the gas-phase dissociation Si(iPr)F2 → Si(iPr)F + F by CCSD(T)//ωB97X-D3(BJ) (remark: not checked against measurements) → bond dissociation energy D_0 5.22 eV
gas-phase GeHBr2 fragmenting into GeHBr and atomic bromine by ωB97M-V//ωB97X-D3(BJ) (remark: not checked against measurements) → bond dissociation energy D_0 1.90 eV
the gas-phase dissociation RuCpCl(CO) → RuCl(CO) + Cp by PBE0-D3(BJ)//ωB97X-D3(BJ) (remark: not checked against measurements; a ground state's spin is unsure) → bond dissociation energy D_0 3.91 eV
gas-phase Mo(O)H2 fragmenting into MoH2 and atomic oxygen by B2GP-PLYP-D3(BJ)//ωB97X-D3(BJ) (remark: not checked against measurements) → bond dissociation energy D_0 6.64 eV
gas-phase CCl2Br2 fragmenting into CClBr2 and atomic chlorine by B2GP-PLYP-D3(BJ)//ωB97X-D3(BJ) (remark: not checked against measurements) → bond dissociation energy D_0 2.83 eV
gas-phase dissociation Hf(NMe2)2(OH) → Hf(NMe2)2 + OH by ωB97M-V//ωB97X-D3(BJ) (remark: not checked against measurements) → bond dissociation energy D_0 5.36 eV
the gas-phase dissociation SiCp → Si + Cp by B2GP-PLYP-D3(BJ)//ωB97X-D3(BJ) (remark: not checked against measurements) → bond dissociation energy D_0 3.06 eV
gas-phase CH2NH2 fragmenting into NH2CH and atomic hydrogen, parent molecule: aminomethyl radical by r²SCAN-D4//ωB97X-D3(BJ) (remark: not checked against measurements) → bond dissociation energy D_0 3.34 eV
the gas-phase dissociation AlMe(NH2)2 → Al(NH2)2 + CH3 by CCSD(T)//ωB97X-D3(BJ) (remark: not checked against measurements) → bond dissociation energy D_0 3.63 eV
gas-phase dissociation GaMe2(OH2) → GaMe(OH2) + CH3 by r²SCAN-D4//ωB97X-D3(BJ) (remark: not checked against measurements) → bond dissociation energy D_0 1.52 eV
bond scission in a free NiF(OH) molecule to form NiF and OH by ωB97M-V//ωB97X-D3(BJ) (remark: not checked against measurements) → bond dissociation energy D_0 4.04 eV
bond scission in a free W(CO)3(N2) molecule to form W(CO)3 and N2 by B2GP-PLYP-D3(BJ)//ωB97X-D3(BJ) (remark: not checked against measurements) → bond dissociation energy D_0 1.12 eV